Simulation summary

GGA-PBE gives orthorhombic Sn2Ni3Cu [Immm] a density of states within about 0.2 eV of the Fermi energy of 0.622 states/eV per atom. r2SCAN meta-GGA predicts that Zn3CdS4 [P-43m] (remark: doubtful: it includes the strain energy of another functional's geometry) has an E_mix (ref. CdS and ZnS, both F-43m) of 17.36 meV per atom. GGA-PBE predicts that tetragonal Cu2CeGe2 [I4/mmm] has a volume of 17.7 A^3/atom. GGA-PBEsol predicts that a (001)-oriented surface of clinocervantite (antimony tetroxide) (6.5-Å-thick slab) (remark: doubtful: the cells may differ in a second way, such as a distortion that only some of them made, so their differences needn't come from the stated change) has a ⟨dNN⟩ of 2.015 Å and a closest atom–atom distance of 1.972 Å. GGA-PBEsol gives monoclinic TaInS2Se2 [P2_1/c] a volume of 21.1 A^3/atom. MACE-MPA-0 (machine-learned potential) gives orthorhombic Sn4Ge2HfSiO16 [Fmmm] an isotropic aggregate VS of 3.838 km s⁻¹ and a Debye temperature from elastic constants of 567.8 K. GGA-PBEsol predicts that Pt6NiPdSi8 [Cm] has a volume of 14.5 A^3/atom. r2SCAN meta-GGA predicts that a neutral vacancy on the C sublattice (site 4 of 5) in monoclinic Sn2Si4C5Ge [Cm] (36-atom simulation cell) has a density of states within about 0.4 eV of the Fermi energy of 0.028 states/eV per atom. r2SCAN+D4 predicts that a 2D form of triclinic ordered Al0.25In0.75Se [P1] (4L) has a cleavage energy Ecl of 0.31 J/m². r2SCAN meta-GGA gives a sheet of ZrTiSe4 [P2/m] (1 layer) (remark: doubtful) a density of states within about 0.2 eV of the Fermi energy of 0.112 states/eV per atom. optB88-vdW predicts that a substitutional Br impurity at the Se site (site 1 of 3) in trigonal ordered PtS0.5Se1.5 [P3m1] (sublattice concentration 1/12) (remark: doubtful: it includes the strain energy of another functional's geometry) has a substitutional energy of -0.01 eV. DFT-LDA gives orthorhombic TiZrHf2N4Br4 [Fmm2] a calculated electronic band gap of 1.31 eV. HSE06+D4 predicts that the (010) surface of Cd2SiO4 [Pbam] (14.6 Å film) has a calculated electronic band gap of 1.92 eV. vdW-DF-cx gives a 2D form of 3R-tungsten disulfide [R3m] (5L) (remark: doubtful) a CBM depth below vacuum of 4.25 eV. Experimentally, unstrained Rh3W (MgCd3 type, P63/mmc) has a = 5.453, c = 4.35 Å (ordered by annealing at 1200 C, X-ray diffraction). GGA-PBE gives hexagonal Rh3W [P6_3/mmc] (+1% biaxial strain in the (0001) plane) a unit-cell parameter a of 5.560 Å and a unit cell dimension c of 4.346 Å. PBE+D3(BJ) gives monoclinic SnGeSe2S2 [P2/m] a ρ of 5.070 g/cm³, a ⟨dNN⟩ of 2.521 Å, a unit-cell parameter a of 5.926 Å, a b-axis lattice constant of 3.633 Å, a unit cell dimension c of 6.293 Å and an interaxial angle β in the conventional cell of 91.86 deg. GGA-PBEsol predicts that a (110)-oriented slab of PdFeMnSi (around 8 angstroms thick, outermost iron swapped out for copper) has a density of states within about 0.2 eV of the Fermi energy of 0.498 states/eV per atom, a spin polarization near the Fermi level of -1.38 % and a highest spin magnetic moment among all atomic sites of 3.795 Bohr magnetons. r2SCAN meta-GGA predicts that the (0001) surface of beta-Sn3N4 [P63/m] (8.6 Å film) (remark: doubtful: it includes the strain energy of another functional's geometry) has a surface energy per unit area of 1.84 J/m². GGA-PBEsol predicts that orthorhombic InFeCoZr2 [Cmmm] has a density of states within about 0.4 eV of the Fermi energy of 0.947 states/eV per atom, a spin polarization near the Fermi level of -11.79 % and a highest spin magnetic moment among all atomic sites of 1.531 Bohr magnetons. r2SCAN+rVV10 predicts that neutral F at an interstitial site in hexagonal TaSiC2 [P6_3mc] (32-atom simulation cell, with respect to the elemental phases) (remark: doubtful: it includes the strain energy of another functional's geometry) has a ΔEf of -2.22 eV. DFT-LDA gives tetragonal GaIn2BaNaP4 [P-42m] (remark: doubtful: it includes the strain energy of another functional's geometry) a formation energy of -0.16 eV per atom. GGA-PBEsol gives monoclinic TaGeSi [Cm] a formation energy of -0.38 eV per atom. PBE+D3(BJ) gives the (11-20) surface of Ge3C [P-6m2] (3.6 Å film) a WF of 4.42 eV. GGA-PBEsol predicts that a neutral vacancy on the Sc sublattice (site 1 of 3) in orthorhombic InSc5N6 [Cmmm] (24-atom simulation cell, with respect to the elemental phases) has a ΔEf of 9.34 eV.